Calculated properties

Within r2SCAN meta-GGA, the (10-14) surface of ScAl(BO3)2 (space group R-3) (ending in O over O and B) is found to have a theoretical band gap at the surface of 4.41 eV.
The (10-11) surface of rhombohedral O6 Te1 Tl6 (space group R-3, #148) (top layer Tl, then TlO) was studied in r2SCAN meta-GGA, where its theoretical band gap at the surface equals 2.13 eV.
Within r2SCAN meta-GGA, the (10-1) surface of monoclinic Cu1 Mg2 O8 V2 (space group P21/c, #14) (top layer O, then O and O) is found to have a theoretical band gap at the surface of 1.14 eV.
The (100) surface of tetragonal potassium hexabromoselenate(IV) (space group P4/mnc, #128) (top layer a half layer of Br, then a half layer of Br and K2SeBr2) was studied in r²SCAN+rVV10, where its theoretical band gap at the surface equals 2.00 eV.
Within r2SCAN meta-GGA, the (101) surface of cotunnite-type CaH2 (space group Pnma) (ending in CaH over H) is found to have a theoretical band gap at the surface of 3.51 eV.
The (011) surface of monoclinic C12H8Ca2O6 (space group P21/c, #14) (top layer O (out of HO), then H, H (out of HO) and O) was studied in r²SCAN+rVV10, where its theoretical band gap at the surface equals 2.66 eV.
Within r2SCAN meta-GGA, the (10-11) surface of rhombohedral Ba3 Gd4 O9 (space group R32, #155) (top layer O, then BaO) is found to have a theoretical band gap at the surface of 2.86 eV.
The (10-1) surface of monoclinic As1 N1 Sr2 Zn1 (space group P21/m, #11) (top layer As, then Sr) was studied in r2SCAN meta-GGA, where its theoretical band gap at the surface equals 0.62 eV.